* amorphous Ta-Bi-O (cation ratio Ta:Bi = 83:17): r2SCAN+rVV10 (remark: a learned potential made the glass; this method failed its lab check; its conductivities tend to be low) Allen-Feldman thermal conductivity at 300 K 0.630 W/(m K), thermal diffusivity at 300 K 0.290 mm²/s
* amorphous Zr2Al2O7, niobium-for-zirconium substitution (Nb(Zr)): DFT-HSE06 (remark: this method missed its lab check; a learned potential made the glass) standard deviation over sites of the vertical level above valence band (charge +1 to 0) 0.21 eV, standard deviation over sites of the vertical level above valence band (charge 0 to +1) 0.25 eV, standard deviation over sites of the vertical level above valence band (charge -1 to 0) 0.45 eV
* amorphous Zr69Mg31 oxide: r2SCAN+rVV10 (remark: a learned potential made the glass; this method failed its lab check; its conductivities tend to be low) Allen-Feldman thermal conductivity (600 K) 1.26 W/(m K)
* W-Al-Ni glass (19 at.% Al and 16 at.% Ni, balance W): DFT-r2SCAN (remark: a learned potential made the glass; some cells are partly ordered; this method failed its lab check) total thermal conductivity (600 K) 9.77 W/(m K)